Computed values

1. Gd₃MnAlS₇ (P6₃, No. 173): DFT (r2SCAN) bulk modulus 63 GPa
2. SrPdZn₂ (Cmcm, No. 63): DFT (r2SCAN) bulk modulus 46 GPa
3. HfSnS₃ (Pnma, No. 62): r2SCAN+rVV10 bulk modulus 33 GPa
4. La₄MnSe₇ (Cm, No. 8): r2SCAN+rVV10 bulk modulus 57 GPa
5. ScMgZn₄ (P6/mmm, No. 191): DFT (r2SCAN) bulk modulus 72 GPa
6. La₄IrIn₂ (C2/m, No. 12): DFT (r2SCAN) bulk modulus 46 GPa
7. Tl₂SeBr₆ (I4/m, No. 87): r2SCAN+rVV10 bulk modulus 22 GPa
8. La₂NiGa₁₀ (I4/mmm, No. 139): DFT (r2SCAN) bulk modulus 81 GPa
9. Ag₄AuF₅ (Immm, No. 71): DFT (r2SCAN) bulk modulus 66 GPa
10. Fe7P4 (P-6m2): DFT (r2SCAN) bulk modulus 158 GPa
11. TiRhIrZn (F-43m, No. 216): DFT (r2SCAN) bulk modulus 231 GPa
12. C₁₂H₁₂Ag₂CoN₈ (P-42₁c, No. 114): r2SCAN+rVV10 bulk modulus 22 GPa